DFT results

According to HISS+SOC, TaAgCo2 [P4/mmm] (on the lattice of TaAgAl2) has a calculated Eg of 0.0 eV.
At the r2SCAN level, In2Al2N3As [#6] shows an average nearest-neighbor distance around Al (CN = 3) of 1.945 Å.